When the La$_{2}$Sc$_{2}$BiSb(100) surface (#107) (t$_{film}$ = 4.5 Å) is calculated with DFT-PBEsol, the work function is 3.16 eV.

When the V$_{2}$Pt(101) surface (#139) (t$_{film}$ = 12.9 Å) is calculated with DFT-PBEsol, the work function is 4.50 eV.

We ran N12 on the FeSb$_{2}$O$_{6}$(100) surface (#136) (t$_{film}$ = 9.4 Å) and found that its work function is 5.87 eV.

We ran DFT-HSE06 on the IrIn$_{3}$(010) surface (#62) (t$_{film}$ = 12.5 Å) and found that its work function is 3.86 eV.

When the Ba$_{3}$Ag$_{2}$Sn$_{2}$(001) surface (#12) (t$_{film}$ = 7.8 Å) is calculated with r²SCAN+SOC, the work function is 2.56 eV.

We ran r²SCAN+SOC on the MgHfZn(100) surface (#129) (t$_{film}$ = 6.4 Å) and found that its work function is 3.54 eV.

We ran DFT-PBEsol on the HfTi$_{2}$VO$_{8}$(010) surface (#71) (t$_{film}$ = 9.8 Å) and found that its work function is 5.00 eV.

When the (001) surface of NbRhPt3 (Cmcm) (5.8 Å film) is calculated with r²SCAN+SOC, the work function is 4.91 eV.

When the (100) surface of BaFeCoP2 (I-4m2) (3.7 Å film) is calculated with DFT-PBEsol, the work function is 4.36 eV.

We ran DFT-r2SCAN on the TaNbWRu(110) surface (#216) (t$_{film}$ = 4.5 Å) and found that its work function is 4.42 eV.

We ran DFT-PBEsol on the Na$_{2}$Cu$_{2}$ZrS$_{4}$(001) surface (#12) (t$_{film}$ = 13.0 Å) and found that its work function is 2.62 eV.

We ran DFT-r2SCAN on the ScTiIrNi(110) surface (#216) (t$_{film}$ = 8.8 Å) and found that its work function is 3.85 eV.